DFT results

rutile SnO₂, migration of the Al_Sn–Va_Sn pair, -5 charge state by r2SCAN meta-GGA (remark: The guest and the vacancy have formal charges of one sign, so they may repel, and be kept together only by the definition; this method missed its lab check) -> E_mig for diffusion in three dimensions 2.06 eV
zinc-blende GaP, migration of the S_P–Va_P pair, -2 charge state by r2SCAN meta-GGA (remark: this method missed its lab check) -> E_mig for diffusion in three dimensions 3.03 eV